| compound | space group | system | method | remark | electron effective mass [electron masses] |
|---|---|---|---|---|---|
| trigonal W₂MoSe₄Te₂ | P3m1 | - | rev-vdW-DF2 | - | 0.50 |
| C6H11NO2 | Pna21 | at 8 GPa | DFT (r2SCAN) | - | 1.80 |
| trigonal InAlPAs | P3m1 | +3% axial strain in the [11̄00] direction | hybrid DFT (HSE06) | - | 0.16 |
| rhombohedral Ti₃Si₄C₇ | R3m | (0001) plane strained biaxially by +2.4%, remaining dimensions unchanged | DFT (PBEsol) | doubtful | 0.84 |
| orthorhombic Mg₂PbSe₂Te | Cmc2₁ | lattice fixed to that of Mg₂CdSe₂Te | DFT (r2SCAN) | - | 0.59 |
| orthorhombic Al₈P₅As₃ | Amm2 | - | DFT (LDA) | doubtful | 0.31 |
| Cd2ZnSSe2 | Cmc21 | +1.2% uniaxial strain along [100] | DFT (PBEsol) | - | 0.09 |
| monoclinic In₂Sc₃AlN₆ | Pm | - | LMBJ | - | 0.67 |
| orthorhombic PbSnMgTe₃ | Imm2 | - | DFT (r2SCAN) | doubtful: the gap is so narrow that the bands may be inverted | 0.22 |
| trigonal Hf₄ZrS₆Se₄ | P3m1 | P = 0.5 GPa | rev-vdW-DF2 | - | 0.53 |
| monoclinic C₉H₁₀As₂ | P2₁ | - | HISS | doubtful | 2.73 |
| trigonal Ba₃Mg₂Cu₂Sb₄ | P3̄m1 | - | hybrid DFT (HSE06) | doubtful: the k-points may have missed a band edge, or a crossing of bands | 0.32 |
| tetragonal Cs₂USe₄ | I4/mmm | - | DFT (PBEsol) | - | 0.59 |
| orthorhombic NaO | Cmce | - | TASK | - | 1.73 |
| pseudobrookite-type MgTi₂O₅ | - | +0.8% isotropic strain within the (010) plane | DFT (PBEsol) | doubtful | 1.67 |
| hexagonal LuHI₂ | P6₃/mmc | - | DFT (LDA) | - | 0.58 |